First-principles data

1. RuCoNi(110) surface (No. 107), 10.8 Å thick film: r2SCAN+rVV10 calculated E_gap 0.00 eV
2. Bi2S3O12 (No. 15), arsenic replacing bismuth (As(Bi)), 1/4 substitution: PBEsol (remark: doubtful: the cell isn't fully relaxed) calculated largest energy gap near the Fermi level 4.333 eV, calculated energy of the lowest unoccupied state relative to the highest occupied state 4.333 eV
3. BaZnO2(100) surface (No. 33), 9.5 Å thick film: LDA conduction band minimum below the vacuum level 1.45 eV
4. Ca2Cu4GeAs3 (No. 115), neutral arsenic antisite on the copper site (As(Cu)) (site 1 of 3), pure-element reservoirs, 30-atom supercell: r2SCAN+D3(BJ) E_f 2.17 eV
5. cinnabar-type HgSe (P3221), Si substituting for Se, 16.7% Si: HSE06+D3(BJ) calculated energy of the lowest unoccupied state relative to the highest occupied state 0.000 eV
6. SrBi2O4 (No. 12), calcium replacing bismuth (Ca(Bi)) (site 2 of 2), 1/8 substitution: LDA net spin magnetisation per cell 1 Bohr magnetons, maximum atom-resolved spin moment 0.265 Bohr magnetons
7. Hf2NiZnN(100) surface (No. 129), 8.5 Å thick film: HSE06 calculated E_gap 0.00 eV
8. Ni4CuSn (No. 12): BEEF-vdW (remark: doubtful: it includes the strain energy of another functional's geometry) ΔH_f -0.05 eV atom⁻¹